Computed values

Task: estimate the vdW-DF2 result for Co₂Al₂Cu (No. 160) (remark: doubtful: it includes the strain energy of another functional's geometry).
Answer: formation energy -0.11 eV per atom

Q: What does GGA-PBEsol give for VCoGe (No. 186)?
A: The formation energy is -0.35 eV per atom.

Task: estimate the MACE-MPA-0 (machine-learned potential) result for Ti2CoAu (P4/mmm) (remark: doubtful: it relaxed to a cell whose proportions differ from the given one's by over 8%).
Answer: formation energy -0.35 eV per atom

Q: What does r2SCAN meta-GGA give for NbVSe₅ (No. 129)?
A: The formation energy is -0.46 eV per atom.

Task: estimate the HSE06 hybrid DFT result for SrAg₂F₈ (No. 97).
Answer: formation energy -1.88 eV per atom

Q: What does HSE06 hybrid DFT give for Ag₃CoCu₆Al₂ (No. 8)?
A: The formation energy is -0.05 eV per atom.

Task: estimate the DFT-LDA result for Ti₂PdRh₅ (No. 139) (remark: doubtful: it includes the strain energy of another functional's geometry).
Answer: formation energy -0.64 eV per atom

Q: What does rSCAN give for Ni₇Ge₂Si₂ (No. 156) (remark: doubtful: it includes the strain energy of another functional's geometry)?
A: The formation energy is -0.32 eV per atom.